Calculated properties

Compound; Symmetry; Case; Functional; Remark; Result
CoRu; R-3m, No. 166; +1.8% shear strain between [11-20] and [1-100]; WC; not the ground state; "DOS near EF (about ±0.2 eV) 1.386 states/eV per atom; average vF 4.038 10⁵ m/s; degree of spin polarisation around EF -5.04 %; maximum site-projected spin moment 0.876 Bohr magnetons"
MgIn2H8; P-3m1; -; DFT-LDA; -; calculated minimum direct band gap 3.402 eV
BeCuN; P2_1/c, No. 14; -; PBE+D4; -; conduction-band effective mass 0.49 m₀
ordered Sn0.125Si0.375Ge0.5; Amm2, No. 38; -; GFN1-xTB (tight binding); -; cell volume per atom 24.1 Å3/atom
Zn5Se2Te3; R3m; -; HSE06 hybrid DFT; -; calculated minimum direct band gap 1.431 eV
Pt2Te3; R-3m; +2.4% uniaxial strain along [0001]; PBE+D3(BJ); -; mean transverse strain ε_trans -0.494 %
Pt4GeSi; P-6m2; at 6 GPa; DFT (PBE); -; DOS near EF (about ±0.2 eV) 0.478 states/eV per atom
Sr3Hf2O7; I4/mmm; on the lattice of Sr3Ru2O7; DFT (PBE); -; "mean nearest-neighbour (NN) spacing 2.123 Å; Hf-site bond length averaged over the 6 nearest neighbours 2.007 Å"
ordered SnS0.5Se0.25Te0.25; Pmm2, No. 25; -; rev-vdW-DF2; -; E_form -0.43 eV per atom
Rb2TeI6; Fm-3m; -; PBE0@PBE; -; calculated minimum direct band gap 2.894 eV
AgBiO2; R-3m, No. 166; +1% biaxial strain in the (0001) plane; PET-MAD-S 1.6+D3(BJ) (machine-learned potential); -; "strain-induced change in total energy 1.345 meV per atom; mean in-plane normal stress in the tension-positive convention 1.175 GPa"
Mo4Se3Te5; Pm; +2% biaxial strain in the (001) plane; PBE+D3(BJ); -; calculated band gap 0.00 eV